Calculated properties

Calculations on HfMoSi (P3m1) with DFT-LDA yield an E_form of -0.12 eV/atom. With r²SCAN+rVV10, we obtain for zircon-type yttrium arsenate (I41/amd) (remark: doubtful: it includes the strain energy of another functional's geometry) an E_form of -2.71 eV/atom. With vdW-DF-C09, we obtain for NaAsCO (R3m) (remark: doubtful: it relaxed to a cell whose proportions differ from the given one's by over 8%) an E_form of -0.35 eV/atom. Calculations on AlGa3P4 (P-43m) with PET-OMAD-S (machine-learned potential) yield an E_form of -0.44 eV/atom. With GGA-PBEsol, we obtain for calcium bromide (Fm-3m) an E_form of -2.13 eV/atom. In experiments on CaBr2 (Pnnm), the formation enthalpy is -683.2 kJ/mol (single crystal, 298.15 K, solution calorimetry). With vdW-DF-cx, we obtain for ZrTaCu2 (P-6m2) (remark: doubtful: it includes the strain energy of another functional's geometry) an E_form of 0.23 eV/atom. Calculations on In3AlP4 (P-4m2) with GGA-PBE yield an E_form of -0.33 eV/atom. With LAK, we obtain for Sr4S3O (Pm-3m) (remark: doubtful: it includes the strain energy of another functional's geometry) an E_form of -2.45 eV/atom. Calculations on L21 ZrCu2Al with SevenNet-l3i5 (machine-learned potential) yield an E_form of -0.37 eV/atom. With DFT-LDA, we obtain for Mg3S2 (R32) an E_form of -0.66 eV/atom. Calculations on HfTaC (R3m) with DFT-LDA yield an E_form of -0.61 eV/atom. With vdW-DF-C09, we obtain for NaPCO (R3m) an E_form of -0.50 eV/atom. With GGA-PBEsol, we obtain for Ba2NCl (R-3m) an E_form of -1.44 eV/atom. Calculations on NbMoAlC (P-6m2) with SevenNet-0 (machine-learned potential) yield an E_form of -0.40 eV/atom. Calculations on Lu3TiN4 (Pm-3m) with PET-OMAD-S (machine-learned potential) yield an E_form of -1.64 eV/atom. Calculations on rutile-type silica with r²SCAN+D4 (remark: doubtful: it includes the strain energy of another functional's geometry) yield an E_form of -2.98 eV/atom. When it is measured, the formation enthalpy is -874.4 kJ/mol (stishovite, 298 K). Calculations on Ti2PtAl (P3m1) with r²SCAN+SOC yield an E_form of -0.46 eV/atom. Calculations on thallium indium disulfide-II (R-3m) with GGA-PBEsol yield an E_form of -0.54 eV/atom. Calculations on LaCd2Ge2 (P-3m1) with GGA-PBEsol yield an E_form of -0.38 eV/atom. With GGA-PBEsol, we obtain for Al4As3Sb (P3m1) an E_form of -0.32 eV/atom. Calculations on WMoIrCu (Pmm2) with PET-OMat-S (machine-learned potential) yield an E_form of -0.02 eV/atom. Calculations on Zr2MoN (P63/mmc) with PET-MAD-S 1.6 (machine-learned potential) yield an E_form of -0.76 eV/atom. With GGA-PBEsol, we obtain for InAlSb2 (P-4m2) an E_form of -0.09 eV/atom. Calculations on In2AlP3 (I-4m2) with GGA-PBEsol yield an E_form of -0.31 eV/atom. With DFT-LDA, we obtain for barium nitride hydride (R-3m) an E_form of -0.75 eV/atom. With PET-MAD-S 1.6 (machine-learned potential), we obtain for TaSiGe2 (R-3m) (remark: doubtful: it relaxed to a cell whose proportions differ from the given one's by over 8%) an E_form of 0.31 eV/atom. With GGA-PBE, we obtain for TaW3 (Cmmm) an E_form of -0.06 eV/atom. Calculations on shandite-type Rh3Sn2S2 with PW91 yield an E_form of -0.51 eV/atom. With GGA-PBEsol, we obtain for Ta3HfC4 (I4/mmm) an E_form of -0.78 eV/atom. With LAK, we obtain for A15 V3Sn (remark: doubtful: it includes the strain energy of another functional's geometry) an E_form of -0.01 eV/atom. Experimentally, it has a formation enthalpy of -66.9 kJ/mol, or -0.173 eV/atom (cubic, 298 K). With GGA-PBEsol, we obtain for LiGaSe2 (I-42d) an E_form of -0.88 eV/atom. Calculations on RuAgPt2 (P3m1) with r2SCAN meta-GGA yield an E_form of 0.17 eV/atom.